DFT results

## Ca2GaZn5 in Cmcm
r2SCAN results
electrons per atom (filled shells, Zn 3d): 10
band centre from the Fermi level (filled shells, Zn 3d): -7.44 eV
electrons per atom (filled shells, Ga 4s): 1.7
band centre from the Fermi level (filled shells, Ga 4s): -6.17 eV
electrons per atom (filled shells, Ga 4p): 3.4
band centre from the Fermi level (filled shells, Ga 4p): -1.86 eV

## Ag5Al4Zn2 in C2/m
r2SCAN results
elastic constant (C46): 0.9 GPa

## Li3Mg2ReO6 in C2/m
r2SCAN results
electron density of states mass: 10 m_e
effective density of conduction states at 300 K: 8.2e+20 per cm³
distance to the next conduction band of its spin: 0.66 eV
hole mass: 16 m_e
hole density of states mass: 20 m_e
effective density of valence states at 300 K: 2.2e+21 per cm³

## NdZn5 in P6/mmm
r2SCAN results
mean Bader basin volume (Nd): 20.9 Å³
mean Bader basin volume (Zn): 16.5 Å³

## AgCdCsO2 in Cmme
r2SCAN results
mean Bader charge (Cs): 0.85 e
mean Bader charge (Ag): 0.38 e
mean Bader charge (Cd): 1.10 e
mean Bader charge (O): -1.16 e

## C14H20O3S in C2
r²SCAN+rVV10 results
nearest neighbours (C–H): 1.08 Å
nearest neighbours (C–O): 1.38 Å
nearest neighbours (C–C): 1.39 Å
nearest neighbours (O–S): 1.45 Å

## GdTbCu2O2Te2 in P4mm
r2SCAN results
sizes of spin moments without the 4f moments of Tb (with spin-orbit coupling, Gd): 6.83 μB

## Rb2Te3Zr in P21/c
r²SCAN+rVV10 results
mean electron mass: 0.59 m_e

## Dy2PbPd2 in P4/mbm
r2SCAN results
states at the Fermi level: 0.51 per eV per atom

## AuBa4RhZn2 in P-6m2
r²SCAN+rVV10 results
states at Fermi level with spin-orbit coupling: 0.58 per eV per atom

## Ca2HgPb in Fm-3m
r2SCAN results
bulk modulus: 38 GPa

## LaP2Pt2Sr in P-3m1
r2SCAN results
shear modulus: 47.3 GPa
Young's modulus: 123 GPa
Poisson ratio: 0.30
density: 8.69 g/cm³
hydrostatic bulk modulus: 99.9 GPa
universal anisotropy index: 0.36

## O12Pm5Re2 in C2/m
r2SCAN results
net moment without 4f moments: 0.00 μB per formula unit

## CrIn2S6Sc in R3
r2SCAN results
net moment: 0.00 μB/atom

## Fr2AmF8 in I4/mmm
r2SCAN results
hole mass (in the ab plane): 16 m_e
hole mass (along c): 12 m_e

## Ba2S8Ti3 in C2/m
r²SCAN+rVV10 results
gap slope with pressure: -33.6 meV/GPa
calculated gap slope with log volume: 1.82 eV
calculated least direct gap slope with log volume: 1.81 eV
hydrostatic bulk modulus: 54.1 GPa